Computed values

Crystal  Space group  Functional  Median optical excitation energy [eV]
monoclinic Li2CdSiS2Se2  Pm, no. 6  HSE06 hybrid DFT  7.400